- Si–N bond scission by aqueous HF/HCl in the SiN_x model cluster Si(NH2)2(OH)-N(SiH3)2, microsolvated by 3 additional H2O, c(preassociated etchant) = 1 mol/L, associative path: ωB97M-V/SMD//B3LYP-D4 (remark: this method missed its lab check; probably overstates the barrier, as another protonated group would leave first; ωB97M-V's Si-N barriers are far below those from measured etch rates) Gibbs energy barrier at 25 °C (largest rise from the reactants or any minimum reached first) 59.1 kJ/mol, log10 of the Eyring rate per bond in s⁻¹ (25 °C, 1 mol/L of preassociated etchant) 2.4
- reaction of the HF2⁻ anion with TaO(OH)2–OTaO(OH)2 (model compound for Ta2O5) that cleaves the Ta–O linkage in water, 2 added explicit waters, c(etchant) = 1 mol/L, via initial addition of the new group to the metal: ωB97M-V/C-PCM//B3LYP-D4 (remark: this method missed its lab check; the metal has fewer neighbors than in many solids, so may react far more easily than its film; the metal may hold too few waters; ωB97M-V's barriers on metals are below measured ones; forms with a further bridge, which can be much lower, were left out) Gibbs energy barrier at 25 °C (largest rise from the reactants or any minimum reached first) 89.4 kJ/mol, log10 of the Eyring rate per bond in s⁻¹ (25 °C, 1 mol/L of etchant) -2.9
- Ge–Sn bond oxidation by peracetic acid in water (Ge(OH)3–SnH3 cluster model of GeSn), stepwise oxidative pathway, 1 M etchant, 3 added explicit waters: LC-ωPBE-D3(BJ)/SMD//B3LYP-D4 (remark: this method missed its lab check) Gibbs energy barrier at 25 °C (largest rise from the reactants or any minimum reached first) 118.2 kJ/mol, log10 of the Eyring rate per bond in s⁻¹ (25 °C, 1 mol/L of etchant) -7.9
- oxidation of the Si–Ge bond in SiH2(OH)-GeH3 (a cluster model of SiGe) by aqueous H2O2 in the presence of HCl, microsolvated by 3 additional waters, 1 M etchant with its components preassociated, oxidation via a stepwise route: PBE0-D3(BJ)/SMD//B3LYP-D4 (remark: this method missed its lab check; ωB97M-V's barriers for Ge and SiGe are far above those from measured etch rates) Gibbs energy barrier at 25 °C (largest rise from the reactants or any minimum reached first) 70.3 kJ/mol, log10 of the Eyring rate per bond in s⁻¹ (25 °C, 1 mol/L of preassociated etchant) 0.5